Within DD-PBE0 on HSE06 geometries, Ti replacing Hf next to Y replacing Hf in HfO2 (space group Pca21) (charge 0, spin 1/2, about C1 symmetry, nucleus: Y with 7 O at 2.14 to 2.55 Å, part of the defect, 4.67 Å from the atom with the most spin) (remark: hardly checked against measurements for such a metal; a lower, rearranged state exists; the electron may be partly the host's own; the isotropic part lacks core polarization) is found to have an isotropic HFCC of ⁸⁹Y of -1.53 MHz and an Y-89 axial HFCC b (A∥ = a_iso + 2b) of -1.06 MHz.
Within r2SCAN+rVV10, the etch step (*O)SiF2(CH3) + H2O(g) → *OH + SiF2(CH3)(OH)(g) (H2O breaking the last Si-O back bond) on hydroxylated α-cristobalite SiO2(101) (4.9 OH/nm², single silanols) (1.63 nm² surface cell) is found to have a highest occupied eigenvalue of the reacted slab, referenced to the vacuum level, with no gas-phase products present of -8.33 eV, a lowest unoccupied orbital energy ε_LUMO of the slab relative to E_vac (post-step, any volatile product removed) of -1.61 eV and a Δμ per cell along the outward normal (final minus initial surface, any gaseous product removed) of -0.16 e Å.